Computed values

Formula & Symmetry & Case & Theory & Result \\
\hline
Zr4Ti2O3 & C2/m & - & AM05 & DOS within ~0.4 eV of E$_{F}$ 0.442 states/eV per atom; alloy formation enthalpy from the P$\bar{3}$m1 parent compounds Ti$_{2}$O and Zr$_{2}$O 57.58 meV/atom \\
CoPt$_{3}$Si$_{8}$ & Pm$\bar{3}$m, No. 221 & - & DFT (PBEsol) & DOS within ~0.4 eV of E$_{F}$ 0.192 states/eV per atom \\
Sc5Nb2O12 & C2/m & -1% biaxial strain in the (100) plane & HSE06 hybrid DFT & DOS within ~0.4 eV of E$_{F}$ 0.046 states/eV per atom; strain energy E$_{s}$ 1.956 meV/atom; mean in-plane stress (negative in compression) -2.816 GPa \\
Zr5MoC2N4 & P-6m2 & - & OFR2 & DOS within ~0.4 eV of E$_{F}$ 0.360 states/eV per atom \\
O$_{3}$RuSb & R3c, No. 161 & - & DFT (PBEsol) & DOS within ~0.4 eV of E$_{F}$ 0.450 states/eV per atom; Hill-averaged shear modulus G$_{H}$ 65.19 GPa; Young's modulus E in the Hill approximation 172.7 GPa; elastic modulus C$_{11}$ 299.0 GPa; elastic modulus C$_{12}$ 207.9 GPa; elastic modulus C$_{13}$ 98.41 GPa \\
Al$_{4}$As$_{3}$In$_{2}$N$_{3}$ & P3m1, No. 156 & - & HISS & DOS within ~0.4 eV of E$_{F}$ 0.033 states/eV per atom \\
Ge$_{2}$Zr & P2$_{1}$/m, No. 11 & - & r2SCAN meta-GGA & DOS within ~0.4 eV of E$_{F}$ 0.279 states/eV per atom; maximum zone-centre vibrational frequency of the computational cell 252.2 1/cm \\
AlGeNi$_{2}$ & P4/mmm, No. 123 & - & AM05 & DOS within ~0.4 eV of E$_{F}$ 0.367 states/eV per atom \\
Al$_{2}$C$_{4}$TaTi$_{5}$ & P$\bar{3}$m1, No. 164 & - & HISS & DOS within ~0.4 eV of E$_{F}$ 0.252 states/eV per atom \\
SrZn$_{2}$ & Imma, No. 74 & same cell size and shape as SrAl$_{2}$ & DFT-LDA & DOS within ~0.4 eV of E$_{F}$ 0.671 states/eV per atom \\
Ge$_{4}$Ir$_{3}$PtTi$_{4}$ & P$\bar{4}$3m, No. 215 & - & DFT (PBEsol) & DOS within ~0.4 eV of E$_{F}$ 1.016 states/eV per atom; Hill-averaged shear modulus G$_{H}$ 45.07 GPa; Young's modulus E in the Hill approximation 124.5 GPa; maximum zone-centre vibrational frequency of the computational cell 272.9 1/cm; alloy formation enthalpy from the F$\bar{4}$3m parent compounds TiPtGe and TiIrGe 0.299 meV/atom; Voigt-Reuss-Hill Poisson ratio ν$_{VRH}$ 0.381 \\
N$_{6}$Nb$_{5}$Zr & P$\bar{6}$m2, No. 187 & - & r2SCAN meta-GGA & DOS within ~0.4 eV of E$_{F}$ 0.238 states/eV per atom \\
Cu$_{2}$O$_{3}$Sr & Pmmn, No. 59 & uniaxial strain ε = -1% along [001] & DFT (PBEsol) & DOS within ~0.4 eV of E$_{F}$ 0.302 states/eV per atom; strain energy E$_{s}$ 0.425 meV/atom; σ (uniaxial, tension positive) -1.002 GPa \\
Co$_{3}$Nb$_{2}$Rh$_{3}$ & Fmmm, No. 69 & - & AM05 & DOS within ~0.4 eV of E$_{F}$ 0.937 states/eV per atom \\
V2Ir3Al & P4/mmm & - & DFT (PBEsol) & DOS within ~0.4 eV of E$_{F}$ 0.768 states/eV per atom \\
C$_{6}$Ta$_{5}$W & C222, No. 21 & - & DFT-LDA & DOS within ~0.4 eV of E$_{F}$ 0.419 states/eV per atom \\